Computed values

Within r2SCAN, hexagonal InTi2C (space group P63/mmc) (uniaxial [0001] strain of -2.25%, laterally clamped) is found to have a lowest optical phonon frequency at Γ (imaginary shown as negative) of 72.50 cm⁻¹.